Calculated properties

At the ωB97M-V//ωB97X-D3(BJ) level, gaseous GeMeCl2 (name: dichloro(methyl)germanium) shows a cation relaxation energy (E_relaxed − E_neutral geometry) of -1.14 eV and an E(anion, optimized) − E(anion, neutral geometry) of -0.88 eV.

At the r2SCAN+rVV10//rev-vdW-DF2 level, the sublimation 1/4 Cu4(hmds)4(s) → CuC6H18NSi2(g) (molecular crystal, space group P2/c, 2 formula units per primitive cell) (remark: the same calculation in rev-vdW-DF2 missed its lab check on differences between like compounds) shows a static energy of sublimation ΔE_sub, phonons and molecular vibrations excluded of 302.9 kJ/mol and an enthalpy of sublimation at 298 K, estimated as the static sublimation energy minus 2RT of 297.9 kJ/mol.